At the PBE level, a 2D sheet of MoS2 (remark: without LO-TO splitting) shows a top zone-centre optical mode of 459 cm-1.